With r2SCAN+D3(BJ)-ATM, we obtain for Ta2Ru5As(100) (space group Pbam) (slab thickness = 8.1 Å) a computed band gap Eg of 0.00 eV.
Calculations on a neutral Sb monovacancy in Hg2Sb2O7 pyrochlore (44-atom cell, chemical potentials of the pure elements) with r²SCAN (remark: doubtful: a missing or small moment may come from starting with too little spin, or none) yield a defect formation energy of 13.55 eV.
Calculations on KRuPb2O6 (space group P21/c) with PBEsol yield a lowest zone-centre optic mode frequency (negative when imaginary) of -46.84 cm⁻¹.
With r²SCAN, we obtain for a (10-10) film of CaAuSb (around 8 angstroms thick, outermost gold swapped out for silver) (remark: doubtful: the gap is so narrow that the bands may be crossed or inverted) a computed band gap Eg of 0.14 eV.